Computed values

According to r2SCAN, wurtzstannite Cu2ZnSnS4 (remark: signs depend on the cell's orientation) has a piezoelectric coefficient e15 of -0.10 C/m², a piezoelectric coefficient e24 of -0.06 C/m², a piezoelectric coefficient e31 of -0.15 C/m², a piezoelectric coefficient e32 of -0.20 C/m² and a piezoelectric coefficient e33 of 0.27 C/m².

At the r2SCAN+rVV10 and r2SCAN level, Ba2YInSe5 (Cmc21) (remark: signs depend on the cell's orientation) shows a piezoelectric coefficient e15 of 0.05 C/m², a piezoelectric coefficient e24 of 0.13 C/m², a piezoelectric coefficient e31 of 0.01 C/m², a piezoelectric coefficient e32 of 0.27 C/m² and a piezoelectric coefficient e33 of 0.05 C/m².